α-Mg₂GeO₄, substitutional antimony on the germanium site | r2SCAN with HSE06 band edges | ε(+1/0) − Ev 3.54 eV | Ec − ε(+1/0) 1.93 eV | ε(0/-1) − Ev 4.36 eV | Ec − ε(0/-1) 1.11 eV